{"formula": "wurtzite ZnO", "sg": "P63mc", "case": "Al on Zn's site next to a vacancy of Zn, charge 0, spin 1/2, about C1 symmetry", "xc": "r2SCAN on HSE06 geometries", "net spin on all the Al atoms [electrons]": 0.00, "net spin on all the O atoms [electrons]": 0.92, "net spin on all the Zn atoms [electrons]": 0.08}
{"formula": "Ar + V system (two neutral atoms in free space)", "case": "collision: head-on, energy: CM frame, electronic state: lowest found", "xc": "scalar-relativistic LDA", "remark": "not checked against measurements", "distance of closest approach (at 1000 eV) [Å]": 0.4744, "distance of closest approach (at 3000 eV) [Å]": 0.3135}
{"formula": "outward diffusion of H at the Si-terminated tetragonal MoSi2(112) surface", "case": "the most weakly bound atom of an adsorbed layer of 9.7 H atoms/nm² (8 per cell), with the others left on the surface, from its most stable site up to 2.15 Å deep to that on the surface, no tunneling", "xc": "RPBE + harmonic transition-state theory on rescaled rev-vdW-DF2 geometries and vibrations", "remark": "not checked against measurements", "log10 of the rate constant in s⁻¹ (200 °C)": 9.2, "log10 of the rate constant in s⁻¹ (300 °C)": 9.9, "log10 of the rate constant in s⁻¹ (400 °C)": 10.5}
{"formula": "a-Si3N4 slab terminated by NH2 (4.3 nm⁻²) and NH (4.3 nm⁻²)", "case": "tetrakis(dimethylamido)hafnium adsorbed on a full inhibitor layer of methanesulfonic acid (bound by MeSO3H + NH2* → CH3SO3* + NH3; 3.4 per nm²), less one molecule per cell,, surface cell area 1.16 nm²", "xc": "ωB97M-V//r2SCAN+rVV10", "remark": "not checked against measurements; one patch of a glass that a learned potential made; the slab has a lower form", "molecular adsorption energy (negative if bound) [eV]": -1.15}
{"formula": "an isolated pair of neutral Al and Au atoms", "case": "lowest electronic state found, relative to the separate atoms", "xc": "scalar-relativistic MP2", "remark": "not checked against measurements", "interaction energy (0.6 Å apart) [eV]": 836.1, "interaction energy (0.7 Å apart) [eV]": 496.8, "interaction energy (0.8 Å apart) [eV]": 308.8, "interaction energy (0.9 Å apart) [eV]": 196.2, "interaction energy (1 Å apart) [eV]": 124.5, "interaction energy (1.1 Å apart) [eV]": 78.44}
{"formula": "gaseous S(O)H2", "case": "name: dihydridooxosulfur", "xc": "binary-encounter-Bethe (BEB) theory on Hartree-Fock orbitals with an ωB97M-V threshold", "remark": "not checked against measurements", "total electron-impact ionization cross section at 12 eV [Å²]": 0.193, "total electron-impact ionization cross section at 15 eV [Å²]": 0.664, "total electron-impact ionization cross section at 20 eV [Å²]": 1.67, "total electron-impact ionization cross section at 30 eV [Å²]": 3.36, "total electron-impact ionization cross section at 50 eV [Å²]": 4.89, "total electron-impact ionization cross section at 70 eV [Å²]": 5.31}
{"formula": "aqueous conversion of [Ge(C3H2O4)2(H2O)2] (octahedral, singlet, ligand bound by 4 carboxyl O) to [Ge(C3H2O4)(C3H3O4)(OH)(H2O)2] (octahedral, singlet, ligand bound by 3 carboxyl O, protonated at carboxyl O)", "case": "balanced by liquid water; ligand, in any protonation state: malonate", "xc": "ωB97M-V/SMD//B3LYP-D4 with no outer waters", "remark": "not checked against measurements", "standard Gibbs energy change at 25 °C [kJ/mol]": 6.9}
{"formula": "bare ruthenium(0001)", "case": "reaction [C8H10N]* + Hf(NMe2)4 → NMe2* + [C8H10N]Hf(NMe2)3* (Hf(NMe2)4 = tetrakis(dimethylamido)hafnium) at a full inhibitor layer of N,N-dimethylaniline (bound by PhNMe2 → C8H10N* + ½ H2; 1.9 per nm²), surface cell area 1.57 nm²", "xc": "rev-vdW-DF2//r2SCAN+rVV10", "remark": "not checked against measurements; a structure isn't fully relaxed; from a constrained structure, not a true saddle", "transition-state energy (relative to the separated reactants) [eV]": 3.54, "activation barrier (from the adsorbed state) [eV]": 4.30}
{"formula": "amorphous In-Zn oxide (In:Zn = 2:1)", "case": "O atom (of a hydroxyl; neighbours In at 2.13 Å (which has 6 O), In at 2.22 Å (6 O); H at 0.991 Å; 0.99 Å from the defect) at interstitial H (charge -1; as a hydroxyl; nearest metals In at 2.6 Å, Zn at 2.7 Å, In at 2.7 Å, In at 2.7 Å and Zn at 2.8 Å)", "xc": "r2SCAN ΔSCF", "remark": "a learned potential made the glass; it may ionize in a larger cell; metals trap two of the electrons, and in HSE06 such forms are almost never as stable as charge +1; without the cell's charged background, about 0.2 eV higher per unit of positive charge", "core-level O 1s binding-energy shift (relative to its element's mean in the defect-free film) [eV]": 0.58}
{"formula": "otherwise bare Ge(001)-(2×1)", "case": "reaction Cl* + H* → HCl(g) (recombinative desorption) at neighbouring atoms of two dimers in one row (Ge-Cl and Ge-H), 2.56 nm² supercell", "xc": "RPBE//r2SCAN+rVV10", "remark": "not checked against measurements", "reaction energy (to the separated products) [eV]": 1.13, "reaction energy (to the adsorbed products, before desorption) [eV]": 1.13, "desorption energy of the gaseous product [eV]": 0.00}
{"formula": "MgCl2(10-14)", "case": "reaction Mg* + 2 Cl* + 2 PMe3(g) → Mg vacancy + MgCl2(PMe3)2(g) at a top Mg atom (originally bonded to 5 Cl), 1.56 nm² cell", "xc": "rev-vdW-DF2//r2SCAN+rVV10", "remark": "not checked against measurements", "overall reaction energy per atom removed [eV]": 1.14}
{"formula": "electron-induced breakup of a free MoH2Cl4 molecule into structurally rearranged MoHCl4⁺, a neutral hydrogen atom and 2 outgoing electrons", "xc": "r2SCAN-D4//ωB97X-D3(BJ)", "remark": "not checked against measurements; the neutral has a lower form", "thermochemical threshold energy at 0 K [eV]": 9.81}